DFT results

Si vacancy with 4 added H near the amorphous SiO2/amorphous InGaZnO4 interface, d_int = 1.8 Å (in a-SiO2, from interface #1) by HSE06 (remark: one site in one model; includes a wider rearrangement of the stack; not checked against measurements) → dissociation energy into 4 separate interstitial H atoms 4.1 Å into amorphous SiO2 (positive if bound), Fermi level at the valence band maximum of amorphous InGaZnO4 -2.01 eV, binding energy relative to 4 separated H interstitials 4.1 Å deep in amorphous SiO2 (positive for binding), with the Fermi level at the a-InGaZnO4 midgap 4.05 eV